Computed values

Formula & Space group & System & Method & Result \\
\hline
Ga1 N1 Sc2 & R-3m & - & DFT-r2SCAN & Drude plasma frequency 4.6 eV; root-mean-square Fermi velocity 0.50 ×10⁶ m/s; logarithmic moment ωln of the Eliashberg function 15 meV; coupling-weighted RMS phonon energy 27 meV; λ⟨ω²⟩ 380 meV²; energy below which phonons contribute 50% of the EPC constant λ 11 meV \\
zinc-blende GaN & F-43m & at 600 K & DFT-r2SCAN & frequency at which the normalised accumulated lattice thermal conductivity reaches 50% 161 1/cm; frequency at which the normalised accumulated lattice thermal conductivity reaches 90% 230 1/cm \\